Calculated properties

According to PBEsol+DMFT, LuVCo₄ [F4̄3m, cubic] has a largest lasting moment of a d shell in the paramagnet of 0.819 μB, a largest instantaneous moment of a d shell of 2.171 μB and a mass enhancement of the quasiparticles of 1.599.
At the HSE level, Cu3FeS4 [P-43m] shows a magnetic moment of 0.38 μB per atom.